DFT-PBEsol run on LiPoO2Br [P21/m] (remark: without LO-TO splitting) finished: highest optical phonon frequency at Γ = 707 cm-1
PET-MAD-S 1.6 (machine-learned potential) run on FrLi₂As [Pmmn, #59] (remark: without LO-TO splitting) finished: highest optical phonon frequency at Γ = 442 cm-1
PET-MAD-S 1.6 (machine-learned potential) run on YRhBi₂ [P4/nmm, #129] (remark: without LO-TO splitting) finished: highest optical phonon frequency at Γ = 145 cm-1
DFT-PBEsol run on ZnGa4Al5 [P2/m] (remark: without LO-TO splitting) finished: highest optical phonon frequency at Γ = 244 cm-1
DFT-PBEsol run on TaAu₅ [P6̄2m, #189] (remark: without LO-TO splitting) finished: highest optical phonon frequency at Γ = 157 cm-1
PET-OMAD-S (machine-learned potential) run on Rb₂NaP [P6₃/mmc, #194] (remark: without LO-TO splitting) finished: highest optical phonon frequency at Γ = 169 cm-1
DFT-PBEsol run on LuCuO₃ [Pnma, #62] (remark: without LO-TO splitting) finished: highest optical phonon frequency at Γ = 645 cm-1
DFT-PBEsol run on ScRh₂Si [I4/mmm, #139] (remark: without LO-TO splitting) finished: highest optical phonon frequency at Γ = 323 cm-1